Calculated properties

PBEsol run on Ni3Pd2(100) slab (space group C2/m, No. 12), 11.0 Å thick layer finished: surface energy = 2.24 J/m2
PET-OMat-S (machine-learned potential) run on Ta2NbP3 (space group P-62m), (10-10) surface, 14.8 Å film finished: surface energy = 2.36 J/m2